Calculated properties

HfMn [Pm$\bar{3}$m, cubic]
functional: r2SCAN
total magnetic moment per atom: 1.2 μ_B/atom